First-principles data

* bulk GaF3 in R-3c, etch reaction GaF3(s) + 2 C2H6(g) → GaF(C2H5)2(g) + 2 HF(g): ωB97M-V//r²SCAN+rVV10 (remark: only r2SCAN+rVV10 has a lab check's verdict) energy change of the overall reaction per etched atom 4.38 eV
* ZrF$_4$ (bulk) in C2/c, etch reaction ZrF4(s) + 4 H2O(g) → Zr(OH)4(g) + 4 HF(g): ωB97M-V//r²SCAN+rVV10 (remark: only r2SCAN+rVV10 has a lab check's verdict) energy change of the overall reaction per etched atom 4.85 eV
* ($\bar{1}$11) HfF$_4$, reaction Hf* + 4 F* + 4 Al(CH3)3(g) → Hf vacancy + Hf(CH3)4(g) + 4 AlF(CH3)2(g) at a top Hf atom (originally bonded to 6 F), 1.78 nm² cell: RPBE//r²SCAN+rVV10 (remark: r2SCAN+rVV10 missed its lab check on which materials etch) energy change of the overall reaction per etched atom 2.48 eV
* fluorine-terminated m-ZrO$_2$($\bar{1}$11) with a F surface density of 18.0 nm⁻², reaction Zr* + 4 F* + 2 H2(g) → Zr vacancy + ZrH2F2(g) + 2 HF(g) at a top Zr atom (originally bonded to 6 F; already out on the surface, 6.4 Å from its lattice site), in a rebuilt form of the surface, 1.33 nm² cell: r²SCAN+rVV10 (remark: this method missed its lab check on which materials etch; the surface has many rebuilt forms, and lower ones may exist; the surface is metastable, as it has a lower form) energy change of the overall reaction per etched atom 7.16 eV